compound	symmetry	theory	result
TiZrPb2O6	P4mm	HSE06	calculated smallest direct gap 3.272 eV
BiZn2Br	R3m	LDA	volume 29.0 Å³/atom